Simulation summary

Compound, Symmetry, System, Theory, Result
Na6 Nb1 P1 S8, F-43m, -, HSE06, calculated least direct gap 3.87 eV
Li4 S4 Si1, Pnma, -, r²SCAN, formation energy -1.34 eV/atom
Y2PtAs, Cmcm, -, r²SCAN, formation energy -1.49 eV/atom
KAgBi2O4, C2/m, -, r²SCAN, density 6.81 g/cm³; energy above competing phases 89 meV/atom; cohesive energy 3.55 eV/atom
TaOsIrZn, F-43m, -, PBE, shear modulus 115 GPa; Young's modulus 300 GPa
F6 Sc1 Tl3, C2/m, treated as non-magnetic, r²SCAN, volume 18.6 Å³/atom
elpasolite Cs2NaLuCl6, -, -, r2SCAN0, calculated least direct gap 8.00 eV; density 3.71 g/cm³; energy above competing phases -29 meV/atom
RbRh2NbO6, P6322, -, r2SCAN+rVV10, calculated band gap 1.83 eV
Ca2 Os2 U1, P4/mbm, -, r²SCAN, largest atomic moment 0.88 μB; magnetisation 0.17 T; size of the spin polarisation at Fermi level 32 %; lead of parallel spins over the best other order 41 meV per magnetic atom
Ba2NiTaO6, Fm-3m, -, r²SCAN, largest atomic moment 1.12 μB; magnetisation 0.09 T; size of the spin polarisation at Fermi level 100 %; lead of parallel spins over the best other order 5 meV per magnetic atom
Cu1 Pd2 Si1, Cmcm, -, r²SCAN, magnetic moment 0.00 μB/atom
Co1 Cs3 S3, P6_3/m, -, r²SCAN, formation energy -1.05 eV/atom
Ni4B3N3, P3m1, -, r²SCAN, formation energy -0.67 eV/atom
Ga1 Mn3 Zn1, I4mm, -, r²SCAN, volume 14.2 Å³/atom
F7 Li1 V2, C222_1, -, r2SCAN+rVV10, density 3.67 g/cm³; energy above competing phases 13 meV/atom; cohesive energy 5.05 eV/atom
Na5 O12 Pu3, R-3, -, r²SCAN, volume 13.8 Å³/atom